Simulation summary

With r2SCAN+rVV10, we obtain for Rb₃SbSe₂F₄ (C2, #5) an energy relative to competing phases of 44 meV/atom. With HSE06, we obtain for boron nitride (F-43m, #216) a calculated bandgap of 5.78 eV. Experimentally, BN (F-43m) has a band gap of 6.36 eV (cubic, indirect). With r2SCAN+rVV10, we obtain for CrSbTe₃ (Pnma, #62) a V/N of 29.2 Å³ per atom. Calculations on RbVTcO₅ (C2/c, #15) with r2SCAN+U yield a calculated minimum direct band gap of 0.68 eV. With r2SCAN, we obtain for LaCoAl₃ (I4mm, #107) (spin-restricted) a mass density of 4.82 g/cm3, an E_coh per atom of 4.26 eV/atom and a DOS at E_F of 0.81 per eV per atom. With r2SCAN, we obtain for Li₃Ag₄F₅ (P-3m1, #164) a V/N of 11.4 Å³ per atom. With r2SCAN, we obtain for AgSi₂P₃ (Imm2, #44) a formation energy per atom of -0.16 eV/atom. With r2SCAN, we obtain for ThNi₂Sn₂ (P4/nmm, #129) a magnetic moment of 0.00 μB/atom. Calculations on CaRh (Pm-3m) with r2SCAN yield a magnetic moment of 0.00 μB/atom. With r2SCAN+rVV10, we obtain for Sc(OH)₂Br (P2₁/c, #14) a mass density of 3.04 g/cm3 and an E_coh per atom of 4.75 eV/atom. With r2SCAN, we obtain for Li4MnO2F3 (C2/m) a V/N of 8.5 Å³ per atom. With r2SCAN, we obtain for PaMg₂ (I4/mmm, #139) (remark: the magnetic order is undecided) a site magnetic moment (max.) of 0.85 Bohr magnetons, a saturation magnetisation μ_0M_s of 0.18 T, an absolute DOS spin polarization at E_F of 38 % and a ferromagnetic stabilization energy relative to the lowest competing magnetic order of 3.9 meV per magnetic atom. With HSE06, we obtain for CuZn2GaS4 (I-42m) a calculated bandgap of 2.69 eV. With r2SCAN, we obtain for Rb₂NaAu₇ (P3m1, #156) a magnetic moment of 0.00 μB/atom. With r2SCAN, we obtain for orthorhombic potassium dihydrogen phosphate a magnetic moment of 0.00 μB/atom. With PBE, we obtain for ErNi₂Ge₂ (I4/mmm, #139) (remark: 4f levels left out) a calculated bandgap of 0.00 eV.